Calculated properties

- amorphous oxide of In and Zn in the atomic ratio 5:1, O atom (bonded to 4 In; 2.78 Å from the defect) at an O vacancy (charge 0; the missing O was bonded to 3 In; nearest metals In at 1.6 Å, In at 1.9 Å, In at 2.1 Å, In at 3.6 Å and In at 3.6 Å): DFT-r2SCAN (remark: such values missed their lab check; a learned potential made the glass; the sign means little, as η is near 1) ¹⁷O quadrupolar coupling constant C_Q -2.40 MHz, EFG tensor asymmetry 0.96
- wurtzite ZnO (10-10) slab model (space group P63mc, 6 cation layers, no substrate), 2×1 cell, bare, doped with 1 Be for Zn per 34 Å² cell, dopants in the second cation layer: r²SCAN+rVV10 (remark: not checked against measurements) mean Be ECoN 4.0, average nearest-neighbor bond length of Be 1.692 Å, average q_Bader(Be) 1.74 e, mean change in the vectors of bonds distant from the dopant sites 0.01 Å
- Si_Al near the a-Al2O3/a-SiO2 interface, 0.1 Å into the amorphous Al2O3 from interface 2, at a site bonded to 4 O: DFT-HSE06 (remark: one site in one model; this method missed its lab check) isotropic Al-27 hyperfine coupling constant of the atom with the largest spin density, charge state 0 594.7 MHz
- TiN(111), with a full layer of NH in the places of the next N, reaction N-H* + TiF4 → N-TiF3* + HF (first ligand exchange), 0.93 nm² cell: RPBE//r²SCAN+rVV10 (remark: r2SCAN+rVV10 missed its lab check on barriers; a higher saddle may lie on the way; the saddle covers only a later part of the step) E_act, measured from the start of the reaction coordinate 0.49 eV, apparent activation energy (TS relative to the separated reactants) 0.58 eV, overall kinetic barrier for reaction and desorption (largest cumulative climb between any state and a later one) 0.58 eV
- dissociation of adsorbed HCHO into adsorbed CH2 and O on CH2CHCH2-precovered Ir(111) (2.9 CH2CHCH2 per nm²), 1.03 nm² cell: rev-vdW-DF2 (remark: this method missed its lab check on clean surfaces' barriers; any barrier to entering the layer is left out) saddle-point energy with respect to the gaseous reactant -0.01 eV
- W(110) surface with a 1/2 ML (2×1) oxygen overlayer in threefold sites, Cl atom (in Cl3Hf; bonded to Hf) of the adsorbed product of the step HfCl4 → HfCl3* + Cl*, coverage 0.88 per nm²: r²SCAN+rVV10 (remark: the product may have lower forms) bond length d(Cl-Hf) 2.33 Å, Δz above the uppermost heavy atom of the adsorbate-free surface 3.6 Å
- Hf0.25Zr0.75O2:Sr (Pca2₁, 3.12% cation-site substitution, 1.56% of O sites vacant for charge balance), stress-free, one quasi-random Zr24Hf7SrO63 cell, uniform polarization reversal with oxygen crossing the cation planes, through Pbcm: HSE06 on r²SCAN+rVV10 geometries calculated E_gap (at the transition state) 4.8 eV
- α-cristobalite SiO2(101) with 4.9 single silanols per nm², band of the Al-O stretch of OH bonded to Al (one mode per cell) at the reacting site after the step Al-O-H* + HfCl4 → Al-O-HfCl3* + HCl (earlier: AlMe3 monomer binds at O-H and loses Me as CH4, then H2O replaces the grafted group's Me with OH, releasing CH4 (twice)), 1.6 nm² cell: rev-vdW-DF2 (remark: such values missed their lab check in r2SCAN+rVV10; the product may have lower forms; less sure, as it couples to atoms that were held) harmonic frequency ω 796 cm⁻¹
- monoclinic zirconium dioxide, vacancy-silicon pair (V_{O}–Si_{Zr}), charge -1, spin 1/2, on the O site with 3 Zr at a mean 2.09 Å, about C1 symmetry, nucleus: Zr with 6 O at 2.03 to 2.20 Å, 3.45 Å from the atom with the most spin: DFT-HSE06 (remark: the isotropic part is numerically unsure by about 3 MHz; the isotropic part lacks core polarization) ⁹¹Zr principal hyperfine coupling constant of smallest magnitude -6.97 MHz, intermediate-magnitude principal value of the ⁹¹Zr hyperfine tensor -9.33 MHz, zirconium-91 principal hyperfine coupling (largest in magnitude) -14.7 MHz
- bare rutile SnO2(110), ordered monolayer of C6H6O (R-OH → RO* + H*, R = phenyl, H* on a surface anion), 2.33 molecules per nm², 1 per cell: BEEF-vdW on rev-vdW-DF2 geometries (remark: this kind of calculation missed its lab check; sensitive to the slab's thickness; such changes were mostly too negative) ΔWF upon coating (vacuum-level offset, band bending not included) -1.34 eV
- cubic Y2O3 (space group Ia-3), Zr on Y's site next to interstitial O, charge -1, C1 symmetry, local vibrational mode: the 2nd highest of 3: DFT-r2SCAN (remark: its lab check passed, but had no case like this; may lie within the host's longitudinal optical band) Δω_harm (¹⁶O → ¹⁸O at the defect O) -4.2 cm⁻¹, harmonic ¹⁶O → ¹⁸O isotope shift for an O atom 2.50 Å from the defect O atom -4.3 cm⁻¹
- hydrogen-terminated silicon (111) with one Si-H bond per top-layer atom, etch step (*Si)3Si(OCH3) + HCl(g) → (*Si)2SiCl(OCH3) + *SiH (HCl breaking the Si-Si back bond), 1.15 nm² cell: r²SCAN+rVV10 Si-Cl distance at the transition state (a bond that the reaction forms) 2.88 Å, Si-H distance at the transition state (a bond that the reaction forms) 1.72 Å, chlorine–hydrogen separation in the transition state for the bond that breaks 1.84 Å, TS bond distance of the Si–Si bond cleaved in the reaction 2.77 Å, lower bound on the imaginary frequency of the transition state 525 cm⁻¹